DFT results

Formula & Space group & Case & Functional & Remark & Result & expt. \\
\hline
MgHgZnCdTe4 & Cm & -1% biaxial strain in the (010) plane & HSE06 hybrid DFT & - & calculated energy gap 1.40 eV & - \\
Cd$_{3}$Hg$_{2}$MgTe$_{6}$ & P3m1, no. 156 & - & N12 & - & cell volume per atom 34.7 A^3/atom & - \\
Al$_{6}$AsN$_{2}$P$_{2}$Sb & P1, no. 1 & - & PET-MAD-S 1.6 (machine-learned potential) & - & ΔH$_{f}$ -0.66 eV atom⁻¹ & - \\
CdCu$_{2}$S$_{4}$Ti & I-42m, no. 121 & - & AM05 & without LO-TO splitting & top zone-centre optical mode 414 cm⁻¹ & - \\
AuPtSr$_{4}$ & P4/mmm, no. 123 & - & DFT (PBEsol) & - & ΔH$_{f}$ -0.54 eV atom⁻¹ & - \\
Ag$_{2}$S$_{2}$Sr & P-3m1, no. 164 & - & WC & - & directional harmonic mean hole mass ⟨1/m$_{h}$*⟩⁻¹ 0.320 m₀ & - \\
Ag$_{2}$HfI$_{6}$ & R-3, no. 148 & - & r2SCAN meta-GGA & - & directional harmonic mean hole mass ⟨1/m$_{h}$*⟩⁻¹ 0.817 m₀ & - \\
O$_{5}$SeSrZn & C2/c, no. 15 & - & HSE06 hybrid DFT & - & lowest zone-center optical phonon frequency (negative if imaginary) 35.22 cm⁻¹ & - \\
fluorite-type Cl$_{2}$Sr & Fm-3m, no. 225 & - & r2SCAN meta-GGA & - & ΔH$_{f}$ -2.84 eV atom⁻¹ & formation enthalpy = -2.864 eV/atom (cubic, 298 K) \\
Cu$_{2}$InO$_{2}$ScTe$_{2}$ & P4mm, no. 99 & under an applied pressure of 10 GPa & r2SCAN meta-GGA & - & cell volume per atom 15.9 A^3/atom & - \\
ordered PbZnS$_{1.5}$Se$_{0.5}$ & P3m1, no. 156 & - & DFT (PBEsol) & - & directional harmonic mean hole mass ⟨1/m$_{h}$*⟩⁻¹ 0.579 m₀ & - \\
SSeSi & C2/m, no. 12 & - & rVV10 & - & calculated energy gap 1.76 eV & - \\